Computed values

PBE0-D3(BJ)//ωB97X-D3(BJ) run on the gas-phase dissociative ionization e⁻ + GeCl2(OtBu) → GeCl(OtBu) + Cl⁺ + 2 e⁻ (remark: not checked against measurements) finished: thermodynamic threshold energy at 0 K = 14.98 eV
B2GP-PLYP-D3(BJ)//ωB97X-D3(BJ) run on gas-phase dissociative ionization e⁻ + AsH2(NHMe) → AsH(NHMe) + H⁺ + 2 e⁻ (remark: not checked against measurements) finished: thermodynamic threshold energy at 0 K = 16.38 eV
B2GP-PLYP-D3(BJ)//ωB97X-D3(BJ) run on electron-impact ion-pair formation from gas-phase SiF(OSiH₃) yielding SiF⁺ and SiH₃O⁻ (remark: not checked against measurements) finished: thermodynamic threshold energy at 0 K = 9.85 eV
CCSD(T)//ωB97X-D3(BJ) run on electron-impact fragmentation of LaH₂(OH) gas into the cation LaH(OH)⁺ and the atomic anion H⁻ (remark: not checked against measurements) finished: thermodynamic threshold energy at 0 K = 7.37 eV